revTPSS run on molybdenum dioxide (MoO2) (Fd-3m), in the unit cell of MnO2 finished: density of states within about 0.4 eV of the Fermi energy = 0.564 states/eV per atom
DFT-PBEsol run on CoNiGe2Si2 (R-3m) finished: density of states within about 0.2 eV of the Fermi energy = 0.205 states/eV per atom